Relaxed structures from a DFT study of Pt on Al's site in AlN (P63mc)

They can include metastable forms, forms that only their symmetry keeps from distorting, and reference structures, such as a clean host or a free molecule. Many lattices were held, and may come from another functional. Learned potentials proposed many of the starting structures, and made any amorphous part.

A supercell with the defect (79 Al, 80 N and 1 Pt atoms, charge -1, net moment 2 μB), relaxed in HSE06:
160
Lattice="-12.4285 0 0 6.2142 -5.3817 9.9579 -1.5536 13.4542 0" pbc="T T T"
Al -9.33 1.788 0.002
Al -6.214 1.796 0.001
Al -3.096 1.792 0.003
Al -10.855 4.532 0.008
Al -1.575 4.533 0.011
Al -9.301 7.193 0.001
Al -3.125 7.193 0.002
Al -10.867 9.85 0.001
Al -4.672 9.859 -0.001
Al -1.555 9.855 0
Al -12.428 12.523 0.01
Al -3.105 12.527 0.009
N -10.873 -0.913 1.91
N -7.768 -0.898 1.899
N -4.659 -0.895 1.9
N -1.555 -0.911 1.91
N -9.321 1.791 1.905
N -6.214 1.796 1.901
N -3.106 1.794 1.906
N -10.87 4.498 1.911
N -7.769 4.48 1.897
N -4.659 4.483 1.9
N -1.559 4.5 1.914
N -9.313 7.18 1.903
N -6.214 7.172 1.897
N -3.114 7.18 1.905
N -0.001 7.176 1.901
N -10.871 9.857 1.903
N -7.764 9.868 1.898
N -4.665 9.86 1.901
N -1.555 9.862 1.903
N 0.001 1.789 2.136
Al -10.868 0.883 2.506
Al -7.768 0.9 2.484
Al -4.659 0.902 2.485
Al -1.56 0.884 2.506
Al -9.328 3.584 2.49
Al -6.214 3.587 2.488
Al -3.101 3.586 2.492
Al 0 3.599 2.504
Al -10.873 6.286 2.49
Al -7.767 6.272 2.483
Al -4.66 6.276 2.488
Al -1.557 6.288 2.495
Al -9.315 8.97 2.49
Al -6.216 8.966 2.488
Al -3.109 8.971 2.492
Al 0 8.967 2.489
Al -10.874 11.654 2.485
Al -7.766 11.664 2.483
Al -4.662 11.656 2.485
Al -1.554 11.659 2.497
N -9.321 -1.799 4.381
N -6.213 -1.791 4.383
N -3.107 -1.799 4.381
N 0 -1.798 4.398
N -7.765 0.902 4.383
N -4.663 0.903 4.383
N -1.573 0.883 4.417
N 1.573 0.883 4.416
N -9.323 3.588 4.392
N -6.213 3.588 4.389
N -3.106 3.59 4.394
N -0.001 3.613 4.417
N -7.767 6.271 4.378
N -4.659 6.277 4.386
N -1.556 6.289 4.397
N 1.553 6.286 4.388
N -9.317 8.97 4.388
N -6.216 8.966 4.386
N -3.108 8.969 4.389
N -0.001 8.97 4.388
Al 0 1.794 4.947
Al -7.774 -0.892 4.964
Al -4.654 -0.892 4.964
Al -1.558 -0.904 4.986
Al 1.557 -0.904 4.986
Al -9.318 1.793 4.985
Al -6.214 1.792 4.98
Al -3.11 1.794 4.986
Al -7.768 4.482 4.978
Al -4.66 4.484 4.98
Al -1.555 4.494 4.987
Al 1.555 4.492 4.985
Al -9.317 7.172 4.97
Al -6.216 7.168 4.97
Al -3.111 7.178 4.985
Al 0.002 7.179 4.985
Al -7.766 9.871 4.979
Al -4.662 9.867 4.974
Al -1.554 9.864 4.983
Al 1.554 9.867 4.974
N -7.787 -0.884 6.848
N -4.641 -0.884 6.849
N -6.212 -3.578 6.88
N -3.103 -3.584 6.864
N 0 -3.591 6.88
N 3.104 -3.584 6.864
N -1.552 -0.902 6.885
N 1.552 -0.902 6.885
N -6.213 1.79 6.882
N -3.106 1.801 6.882
N 0 1.794 6.867
N 3.107 1.799 6.882
N -7.766 4.477 6.877
N -4.661 4.481 6.879
N -1.556 4.493 6.886
N 1.556 4.487 6.883
N -9.315 7.16 6.856
N -6.217 7.157 6.855
N -3.112 7.177 6.885
N 0.004 7.179 6.885
Al -6.214 -1.75 7.443
Al -3.112 -1.795 7.465
Al 0 -1.798 7.471
Al 3.112 -1.794 7.466
Al -7.773 0.898 7.477
Al -4.655 0.898 7.478
Al -1.551 0.897 7.458
Al 1.551 0.898 7.458
Al -6.214 3.584 7.471
Al -3.106 3.591 7.471
Al 0 3.587 7.459
Al 3.106 3.589 7.471
Al -7.767 6.274 7.466
Al -4.667 6.276 7.477
Al -1.553 6.286 7.474
Al 1.56 6.28 7.477
Al -6.206 8.954 7.462
Al -3.112 8.974 7.476
Al 0.006 8.975 7.476
Al 3.101 8.956 7.461
N -4.5 -4.626 9.305
N 4.505 -4.619 9.306
N -6.217 -1.443 9.267
N -1.539 -4.479 9.373
N 1.542 -4.476 9.373
N -3.107 -1.79 9.366
N 0 -1.792 9.37
N 3.106 -1.786 9.367
N -4.627 0.949 9.373
N -1.549 0.895 9.365
N 1.548 0.899 9.365
N 4.627 0.949 9.373
N -6.213 3.585 9.37
N -3.092 3.596 9.37
N -0.006 3.58 9.364
N 3.096 3.596 9.371
N -4.647 6.243 9.373
N -7.768 6.253 9.365
N -1.551 6.287 9.372
N 1.539 6.25 9.374
Pt -6.209 -3.45 9.93
Al -1.555 -0.9 9.952
Al 1.554 -0.897 9.953
Al -6.215 1.789 9.953
Al -0.002 1.79 9.953
Al -1.547 4.494 9.954
Al -3.114 7.178 9.953
Al 0.008 7.184 9.954

A supercell with the defect (79 Al, 80 N and 1 Pt atoms, charge -1), relaxed in HSE06:
160
Lattice="-12.4285 0 0 6.2142 -5.3817 9.9579 -1.5536 13.4542 0" pbc="T T T"
Al -9.331 1.809 0.004
Al -6.213 1.8 0
Al -10.879 4.486 -0.001
Al -7.766 4.491 -0.001
Al -4.655 4.483 0.006
Al -1.551 4.489 0.011
Al -12.432 7.176 0.014
Al -9.325 7.165 0.003
Al -6.207 7.166 0.008
Al -3.098 7.175 0.014
Al -10.872 9.867 0.004
Al -4.661 9.868 0
Al -1.55 9.869 -0.001
Al -12.441 12.561 0.002
N -10.881 -0.894 1.903
N -7.78 -0.889 1.903
N -4.675 -0.9 1.868
N -1.559 -0.894 1.897
N -9.325 1.8 1.902
N -6.215 1.799 1.901
N -3.107 1.791 1.893
N -0.001 1.788 1.89
N -10.87 4.481 1.892
N -7.765 4.486 1.899
N -4.658 4.484 1.903
N -1.55 4.488 1.917
N -9.322 7.168 1.901
N -6.212 7.171 1.905
N -3.1 7.176 1.919
N -0.01 7.17 1.919
N -10.875 9.864 1.902
N -7.77 9.853 1.905
N -4.665 9.869 1.898
N -1.554 9.873 1.893
Al -10.875 0.897 2.489
Al -7.77 0.901 2.486
Al -4.664 0.891 2.474
Al -1.555 0.898 2.489
Al -9.318 3.591 2.491
Al -6.213 3.59 2.491
Al -3.108 3.581 2.489
Al 0.012 3.579 2.478
Al -10.874 6.272 2.491
Al -7.768 6.278 2.496
Al -4.661 6.278 2.497
Al -1.558 6.275 2.533
Al -9.325 8.963 2.494
Al -6.214 8.967 2.493
Al -3.107 8.984 2.482
Al -0.004 8.975 2.491
Al -10.88 11.66 2.488
Al -7.776 11.657 2.472
Al -4.673 11.667 2.474
Al -1.559 11.666 2.488
N -9.319 -1.794 4.386
N -6.216 -1.796 4.38
N -3.114 -1.775 4.377
N -0.001 -1.779 4.388
N -7.763 0.898 4.387
N -4.663 0.897 4.377
N -1.55 0.906 4.391
N 1.567 0.893 4.385
N -9.308 3.585 4.389
N -6.209 3.59 4.386
N -3.108 3.579 4.379
N 0.034 3.567 4.362
N -7.765 6.278 4.391
N -4.663 6.283 4.387
N 1.562 6.263 4.37
N -9.326 8.964 4.394
N -6.211 8.971 4.396
N -3.11 9.007 4.367
N -0.009 8.988 4.371
N -1.57 6.267 4.478
Al -7.767 -0.898 4.974
Al -4.669 -0.892 4.975
Al -1.556 -0.888 4.978
Al 1.561 -0.898 4.979
Al -9.313 1.793 4.98
Al -6.21 1.797 4.975
Al -3.112 1.792 4.99
Al 0.017 1.784 4.988
Al -1.523 4.421 4.971
Al -7.76 4.487 4.983
Al -4.653 4.488 4.981
Al 1.565 4.482 4.98
Al -9.326 7.167 4.992
Al -6.215 7.174 4.996
Al -3.141 7.233 4.984
Al 0.03 7.194 5.016
Al -7.771 9.864 4.98
Al -4.666 9.889 4.983
Al -1.552 9.879 4.98
Al 1.548 9.863 4.99
N -1.466 4.15 6.828
N 0.22 7.306 6.809
N -3.326 7.411 6.848
N -6.214 -3.587 6.88
N -3.136 -3.515 6.878
N 0.007 -3.549 6.877
N 3.13 -3.546 6.884
N -7.758 -0.886 6.877
N -4.679 -0.883 6.876
N -1.553 -0.882 6.879
N 1.574 -0.901 6.88
N 0.052 1.734 6.883
N -6.215 1.797 6.877
N -3.128 1.772 6.886
N 3.124 1.79 6.882
N -7.756 4.479 6.884
N -4.671 4.476 6.871
N 1.588 4.471 6.878
N -9.279 7.164 6.884
N -6.224 7.171 6.889
Pt -1.849 6.088 7.386
Al -6.217 -1.797 7.466
Al -3.12 -1.752 7.468
Al 0.009 -1.771 7.466
Al 3.125 -1.785 7.473
Al -7.756 0.899 7.471
Al -4.671 0.9 7.473
Al -1.547 0.915 7.464
Al 1.586 0.875 7.477
Al 0.081 3.524 7.488
Al -6.208 3.586 7.469
Al -3.101 3.593 7.485
Al 3.128 3.585 7.472
Al -7.756 6.276 7.473
Al -4.643 6.28 7.488
Al 1.559 6.286 7.454
Al -6.205 8.97 7.46
Al 0.011 8.976 7.452
Al 3.101 8.959 7.456
Al -3.122 9.077 7.489
N -4.661 -4.48 9.367
N -1.563 -4.456 9.385
N 1.547 -4.473 9.365
N 4.657 -4.488 9.363
N -6.218 -1.794 9.371
N -3.11 -1.778 9.37
N 0.003 -1.783 9.37
N 3.114 -1.788 9.378
N -4.671 0.895 9.377
N -1.55 0.9 9.37
N 1.568 0.893 9.381
N 4.664 0.897 9.374
N -6.214 3.584 9.374
N -3.119 3.565 9.385
N 0.014 3.571 9.383
N 3.112 3.583 9.376
N -7.773 6.277 9.376
N -4.686 6.28 9.388
N -1.609 6.256 9.443
N 1.552 6.271 9.365
Al -6.22 -3.593 9.948
Al 3.104 -3.592 9.948
Al -1.562 4.457 9.949
Al -3.14 7.191 9.95
Al -0.016 7.172 9.898
Al 3.097 7.173 9.95
